rev-vdW-DF2 predicts that neutral He at an interstitial site in CrAl$_7$ (Fm$\bar{3}$m) (32-atom host supercell, Al-rich regime) (remark: doubtful: it includes the strain energy of another functional's geometry) has a defect formation energy of 2.71 eV.
PBEsol gives HfZr2Fe (Cmc21) a density of states within about 0.4 eV of the Fermi level of 1.208 states/eV per atom and an energy of mixing from Zr3Fe and Hf3Fe in the Cmcm structure of -2.283 meV/atom.
r2SCAN+SOC gives Ta2NbC3 (P-3m1) a density of states within about 0.4 eV of the Fermi level of 0.300 states/eV per atom.
MACE-MPA-0 (machine-learned potential) predicts that the Mg$_2$Cd$_2$HgS$_5$ (010) surface (Cm) (8.2 Å thick film) has a surface energy of 0.36 J/m2.
HSE06 predicts that Sc$_4$C$_2$SbTe (P$\bar{6}$m2) has a density of states within about 0.2 eV of the Fermi level of 0.232 states/eV per atom.
HSE06 gives the (111) surface of YbPb3 (Pm-3m) (8.3 Å film) (remark: doubtful: it includes the strain energy of another functional's geometry) a surface energy of 0.49 J/m2.
PET-OMat-S (machine-learned potential) gives a Hf-on-Mo substitution (next to 9 Ge) in TaMo$_3$Ge$_7$Si (Pm) (1 out of 6) a substitution energy of -0.48 eV.
r2SCAN gives AlInGa2As4 (P-42m) a volume of 24.1 Å³/atom.
HSE06 gives ScZr2NbC4 (Imma) a volume of 12.2 Å³/atom.
LDA predicts that the Ni$_3$Sn (100) surface (I4/mmm) (7.5 Å thick film) has a density of states within about 0.2 eV of the Fermi level of 1.209 states/eV per atom.
SevenNet-0 (machine-learned potential) predicts that a Ga-on-Ni substitution (site 3 of 3) in Pt$_2$PdNi$_3$ (C2) (1 out of 18) has a substitution energy of -1.48 eV.
r2SCAN predicts that CaRh$_3$Ge$_2$ (P6/mmm) has a volume of 17.0 Å³/atom.